Compound; Space group; Case; observed; Functional; Static dielectric constant
ScGaAl2O6; R3m; -; -; r²SCAN+D3(BJ); 15.5
R-Nb2O5; C2/m; +2% strain along [010], no Poisson relaxation; unstrained Nb2O5 (amorphous): static permittivity 41.4 (ac value); DFT-r2SCAN; 28.0